Calculated properties

| Crystal | Symmetry | Case | Method | Remark | Result |
|---|---|---|---|---|---|
| Ag3Ba2S2Se2 | I4/mmm, No. 139 | (100) face, film 4.8 angstroms in thickness | DFT (PBEsol) | - | mean density of states in a window of roughly ±0.2 eV centred on E_F 0.489 states/eV per atom |
| intermetallic Sc4PdGa3 | Pmm2, No. 25 | neutral C in an interstitial position (C_i), 32 atoms per supercell, pure elements as reference | optB88-vdW | doubtful: it includes the strain energy of another functional's geometry | defect formation enthalpy ΔH_f -0.18 eV |
| elpasolite CrF6K2Na | - | neutral native F interstitial (F_i), supercell size: 30 atoms | HSE06 hybrid DFT | - | theoretical energy gap between occupied and unoccupied states 3.211 eV; total spin magnetic moment of the cell 8 μ_B; max. atomic spin moment m_s 2.567 μ_B |
| As2Fe3P2RuY2 | C2, No. 5 | - | r2SCAN meta-GGA | - | formation energy per atom -0.75 eV/atom |
| Ca2RhZn3 | P63/mmc | (10-10) surface, 13.8 Å film | r2SCAN meta-GGA | - | theoretical bandgap 0.00 eV |
| intermetallic Fe3Co3Ni | Fmm2, No. 42 | - | r2SCAN meta-GGA | - | cell parameter a 3.512 Å; unit-cell parameter b 3.513 Å; c-axis lattice parameter 25.50 Å; density ρ 8.509 g/cm3; mean nearest-neighbour distance 2.474 Å; average bond length from Ni to its 12 closest atoms 2.496 Å |
| CaCo2P2 | P3221 | Cu substituting for Co (site 2 of 2), 1 in 12 | r²SCAN+rVV10 | - | ΔE_sub 1.46 eV |
| intermetallic Mn3Ga2Al2 | - | (100) slab, approximately 8 Å thick, indexed in the ordered unit cell, with In on the outermost Al sites | vdW-DF-cx | - | magnetization M 1.06 μB/atom |